[DFT-PBE] LuSc3Ga2Al2O12 in R3 (remark: doubtful: the cell and its end members may not have kept one structure): enthalpy of mixing ΔH_mix from the R3 end members Lu₂GaAlO₆ and Sc₂GaAlO₆ = 3.582 meV/atom